Simulation summary

We ran r2SCAN+U on orthorhombic potassium calcium manganese oxide (KCaMnO4) (Fdd2) and found that its calculated band gap is 1.98 eV.
We ran DFT (r2SCAN) on tetragonal hafnium osmium iridium boride (HfOs2IrB) (P4/mmm) and found that its calculated band gap is 0.00 eV.